DFT results

CaLa3C [P21/c] by r²SCAN -> total magnetic moment per atom 0.2 μ_B/atom
CsRb2YBr6 [P21/c] by HSE06 -> calculated VBM–CBM gap 5.7 eV